DFT results

Li4CuO3 [Cc] was studied in r²SCAN, where its effective mass of holes at 5° to the bc-plane normal equals 1.9 m₀, its mh* along b equals 6.0 m₀ and its mh* (5° from c) equals 20 m₀.

calcium monotelluride [P6_3/mmc, no. 194] was studied in r²SCAN+rVV10, where its effective hole mass parallel to the ab plane equals 0.45 m₀ and its hole mass parallel to the c-axis equals 0.71 m₀.